Simulation summary

Crystal; Space group; System; Method; Remark; Highest optical phonon frequency at Γ [cm⁻¹]
Cd3Hg3Se2Te4; Cm; +2.4% uniaxial strain along [010], other dimensions held; DFT (PBEsol); without LO-TO splitting; 168
CsK2RbAu2P2; Pm; +1% biaxial strain in the (001) plane; PET-MAD-S 1.6 (machine-learned potential); without LO-TO splitting; 294
ZnNi2Ga; Fm-3m; -; AM05; without LO-TO splitting; 240
Ti5VNiPd; Pmm2; +4.5% biaxial strain in (100), no Poisson relaxation; PET-OMat-S (machine-learned potential); without LO-TO splitting; 292
ScNiAs; F-43m; -; DFT (LDA); without LO-TO splitting; 280
In2AsPSe8; P1; -; PET-MAD-S 1.6+D3(BJ) (machine-learned potential); without LO-TO splitting; 421
In4NAs2Bi; R3m; same cell size and shape as In4NAs2Sb; PET-OMAD-S (machine-learned potential); without LO-TO splitting; 510
Pt5Ga; Cmmm; -; hybrid DFT (HSE06); without LO-TO splitting; 194